DFT results

zincite (ZnO), interstitial K diffusion, path: the lowest for long-range travel within one plane, charge +1 / DFT-PBEsol (remark: a rival form or path lies close; not checked against measurements) / volume of migration, defined as +∂Em/∂p: 5.3 Å^3 / slope of migration energy vs. tensile biaxial strain in the (001) plane: -111 meV/% / lowest (signed) strain coefficient of the migration energy among orientations, under uniaxial tension along [100]: -31 meV/% / upper limit over orientations of the slope of hopping barrier versus tensile strain, uniaxial loading along [100]: -25 meV/%
otherwise H-covered Ge(110), band of the bend of GeH bonded to two Ge (the higher in wavenumber of 2 such; one mode per cell) at the reacting site after the step GeH3* → GeH* + H2(g) (at two bonded surface atoms (Ge-GeH3 and Ge-H)), 1.4 nm² cell / r2SCAN+rVV10 (remark: the product may have lower forms) / harmonic wavenumber: 546 1/cm / harmonic frequency ω of the deuterated analog (D for H): 393 1/cm
wurtzite-type ZnO with Mg substituting 25% of the cations in c-axis-oriented columns, no applied stress, Zn₃₆Mg₁₂O₄₈ supercell, polarity inversion in 48 f.u. via the lowest-energy unconstrained route found / HSE06 on r2SCAN+rVV10 geometries (remark: not checked against measurements) / barrier height for polarization switching: 51.9 meV per formula unit
cobalt–zinc neutral-atom pair in isolation, lowest electronic state found, relative to the separated-atom limit / scalar-relativistic Hartree-Fock (remark: not checked against measurements) / V(r = 2 Å): 3.001 eV / V(r = 2.2 Å): 1.738 eV